Computed values

Within r2SCAN, Zn5O4 [P3m1] is found to have a formation energy of -1.42 eV per atom.

Ir4Ge3 [I-43d] (spin-restricted) was studied in r2SCAN, where its formation energy equals 0.23 eV per atom.

KBaHgSb [P4/nmm] was studied in HSE06, where its calculated band gap equals 1.23 eV.

The (102) facet of Li3Mn4N4 [I-42m] was studied in r2SCAN (remark: perhaps lowered by a distortion), where its surface energy equals 0.70 J/m².

Within r2SCAN, Ba3Y2P4 [Cmcm] is found to have a formation energy of -1.41 eV per atom.

Within PBEsol+DMFT at 600 K with a fixed double counting, paramagnetic, LiFeTe2 [P-3m1] (double counting: fixed, bands: pbesol, kelvin: 600) is found to have a paramagnet's gap by DMFT of 0.0 eV, a paramagnet's largest lasting local moment along one axis by DMFT of 2.62 μB and a largest instantaneous local moment along one axis by DMFT of 2.83 μB.

CrB [Pnma] was studied in r2SCAN, where its shear modulus equals 190 GPa and its Young's modulus equals 435 GPa.

Within r2SCAN, Ag2ZrGa [Pmma] is found to have a formation energy of -0.34 eV per atom.

Within r2SCAN, LaMn3AlN4 [P4_2/m] is found to have a volume of 12.3 Å³ per atom.

Bi2Sn3Te3 [Pm-3m] was studied in r2SCAN+rVV10, where its shear modulus equals 27 GPa and its Young's modulus equals 70 GPa.

Zn7Mo6O24 [P-1] was studied in r2SCAN+U, where its largest atomic moment equals 0.43 μB, its magnetisation equals 0.00 T and its lead of parallel spins over the best other order equals -7 meV per magnetic atom.

Ca4SiO2 [Amm2] was studied in r2SCAN, where its volume equals 18.9 Å³ per atom.

Within r2SCAN+rVV10, the (110) facet of chalcopyrite ZnSnN2 is found to have an ionization energy of 5.56 eV.

Mg4In14Sb17 [Imm2] was studied in r2SCAN+rVV10, where its density equals 5.28 g/cm³, its energy above competing phases equals 29 meV/atom, its cohesive energy equals 2.84 eV/atom and its states at Fermi level equals 0.18 per eV per atom.

Within r2SCAN, Mn2Pd3S6 [P-3m1] is found to have a volume of 20.9 Å³ per atom.

The (001) surface of C21N [P-1] was studied in r2SCAN+rVV10, where its work function equals 3.50 eV.

Within r2SCAN+rVV10, SnMo2O5 [P-1] is found to have a density of 5.76 g/cm³, an energy above competing phases of 90 meV/atom and a cohesive energy of 5.61 eV/atom.

Within r2SCAN+rVV10, Y2Mn2Te5 [Cm] is found to have a lead of parallel spins over the best other order of -101 meV per magnetic atom.

Within r2SCAN+rVV10, AgSi3As5 [P6_3mc] is found to have a volume of 22.0 Å³ per atom.

Within r2SCAN, Y2Ge3N4 [Pma2] is found to have a density of 5.59 g/cm³, an energy above competing phases of 146 meV/atom, a cohesive energy of 5.12 eV/atom and a states at Fermi level of 0.04 per eV per atom.

Li11TiP5 [Cm] was studied in r2SCAN, where its volume equals 15.3 Å³ per atom.

Within r2SCAN, SrZnAl2S5 [Pna2_1] is found to have a formation energy of -1.44 eV per atom.

orthorhombic SrZrO3 [Pnma] was studied in r2SCAN, where its formation energy equals -3.59 eV per atom. Experiment gives it a formation enthalpy of -1767.3 kJ/mol, or -3.6634 eV/atom (298 K).

BiPtO4 [R-3] was studied in r2SCAN+rVV10, where its density equals 10.85 g/cm³, its energy above competing phases equals 151 meV/atom, its cohesive energy equals 4.20 eV/atom and its states at Fermi level equals 0.24 per eV per atom.

AgAl2SbSe2 [I-4m2] was studied in r2SCAN+rVV10, where its shear modulus equals 20 GPa and its Young's modulus equals 54 GPa.

Within r2SCAN+rVV10, SnNb2O5 [P2_1/c] is found to have a magnetic moment of 0.00 μB per atom.

rock salt BaO [Fm-3m] was studied in derived from diffusion Monte Carlo on cohesion (with LDA's fixed nodes) and from the RPA on formation and cohesion (on r2SCAN's orbitals), where its shortfall of the RPA's cohesive energy equals 0.08 eV per atom.

Tl2Ba2GeSe5 [P-1] was studied in r2SCAN, where its density equals 5.96 g/cm³, its energy above competing phases equals 8 meV/atom and its cohesive energy equals 3.72 eV/atom.

Within r2SCAN, K2Nd2OTe2 [I4/mmm] (remark: 4f moments left out; the magnetic order is undecided) is found to have a magnetic moment of 0.09 μB per atom.

Within r2SCAN, MnScN2 [P-3m1] is found to have a magnetic moment of 0.00 μB per atom.

Within r2SCAN, MnMoN2 [Pbcm] is found to have a largest atomic moment of 3.81 μB, a magnetisation of 0.00 T and a lead of parallel spins over the best other order of -306.7 meV per magnetic atom.

Mn4IrPd3 [P4mm] was studied in r2SCAN, where its bulk modulus equals 143 GPa.